## titanium iridium cobalt germanide TiIrCoGe [#119]
GGA-PBEsol results
remark: without LO-TO splitting
highest optical phonon frequency at Γ: 294 cm-1

## HfPtNiSi2 [I-4m2]
r²SCAN results
crystallographic density D<sub>x</sub>: 11.10 g/cm3
mean distance to the closest neighbouring atom: 2.431 Å
lattice constant a: 3.815 Å
lattice constant c: 10.04 Å
mean Pt-site bond distance (CN = 4): 2.353 Å

## TaAu<sub>4</sub> intermetallic [#87]
SG4 results
cell volume per atom: 16.9 A^3/atom

## ordered Cd<sub>0.75</sub>Zn<sub>0.25</sub>Se [#38]
HSE results
calculated direct band gap: 1.548 eV

## rock-salt BaO [#225], (110) in-plane biaxial strain of +1%
HSE results
cell volume per atom: 21.4 A^3/atom

## AgRhSe2 [R-3m]
PET-OMAD-S (machine-learned potential) results
formation energy: -0.20 eV/atom

## strontium bismuth oxide SrBi<sub>2</sub>O<sub>4</sub> [#12]
rVV10 results
lowest zone-centre optic mode frequency (negative when imaginary): 36.94 cm-1

## ordered Cd<sub>0.25</sub>Hg<sub>0.5</sub>Zn<sub>0.25</sub>Te<sub>0.25</sub>S<sub>0.75</sub> [#38]
Stillinger-Weber (force field) results
Hill-averaged shear modulus G<sub>H</sub>: 27.84 GPa
polycrystalline Young's modulus (Hill): 73.05 GPa
highest Gamma-point phonon wavenumber of the calculated cell: 406.2 cm-1
excess enthalpy over a mechanical mixture of Amm2 CdHg<sub>2</sub>ZnTe<sub>4</sub> and Amm2 CdHg<sub>2</sub>ZnS<sub>4</sub>: 10.08 meV per atom
polycrystalline Poisson's ratio ν (Hill average): 0.312
v<sub>L</sub> (polycrystal): 3.969 km s⁻¹

## NiCN<sub>2</sub> [#187]
B3LYP results
magnetic moment: 0.00 Bohr magnetons per atom

## FeAlGa intermetallic [#43]
r²SCAN results
average electron effective mass: 3.55 m0

## calcium silver magnesium silicide CaAgMgSi<sub>2</sub> [#119], lattice fixed to that of CaAgZnSi<sub>2</sub>
r²SCAN results
remark: without LO-TO splitting
highest optical phonon frequency at Γ: 524 cm-1

## ordered HfTe<sub>0.75</sub>Se<sub>0.25</sub> [#5]
GGA-PBEsol results
cell volume per atom: 21.8 A^3/atom

## GeAlSbSe [#156]
r2SCAN+D3(BJ) results
cell volume per atom: 27.5 A^3/atom

## Ta3AgAu [I4mm]
SOGGA results
electronic DOS in a window of about ±0.4 eV centered on the Fermi energy: 0.583 states/eV per atom
excess enthalpy over a mechanical mixture of I4/mmm Ta<sub>3</sub>Au<sub>2</sub> and I4/mmm Ta<sub>3</sub>Ag<sub>2</sub>: -4.406 meV per atom

## lithium strontium silver oxide LiSr<sub>2</sub>AgO<sub>4</sub> [#123], uniaxially strained by -3% along [001]
HSE results
cell volume per atom: 13.5 A^3/atom

## In<sub>2</sub>S<sub>2</sub>Se [#109]
optB88-vdW results
cell volume per atom: 31.2 A^3/atom

## ordered In<sub>0.5</sub>Al<sub>0.5</sub>N [#156], uniaxially strained by +0.75% along [0001]
HSE results
calculated energy band gap: 1.68 eV
measured: In0.5Al0.5N (alloy, wurtzite, P63mc): optical gap = 2.56 eV (film, sputtered on sapphire, degenerate n-type 10^20-10^21 cm-3, Burstein-Moss shifted)

## Ca<sub>2</sub>Rh<sub>3</sub>Al intermetallic [#166]
PET-OMat-S (machine-learned potential) results
remark: without LO-TO splitting
highest optical phonon frequency at Γ: 323 cm-1

## LaScCu2O4 [P-3m1, no. 164]
GGA-PBEsol results
second-order elastic constant C<sub>33</sub>: 273.1 GPa
second-order elastic constant C<sub>44</sub>: 11.91 GPa
polycrystalline Poisson's ratio ν (Hill average): 0.398
v<sub>L</sub> (polycrystal): 5.506 km s⁻¹
v<sub>t</sub> (polycrystal): 2.267 km s⁻¹
θ<sub>D</sub> from elastic constants: 308.1 K

## TlSnF3 [R-3]
r2SCAN+rVV10 results
cell volume per atom: 19.6 A^3/atom

## ordered Sn<sub>0.5</sub>Si<sub>0.125</sub>Ge<sub>0.375</sub> [#160]
r2SCAN+rVV10 results
cell volume per atom: 28.2 A^3/atom

## TaNi<sub>4</sub>Ga intermetallic [#216]
PET-OMat-S (machine-learned potential) results
formation energy: -0.24 eV/atom

## AuAsO<sub>4</sub> [#82]
MACE-MPA-0 (machine-learned potential) results
formation energy: -0.81 eV/atom

## RbPS<sub>2</sub> [#9]
HSE results
calculated energy band gap: 2.74 eV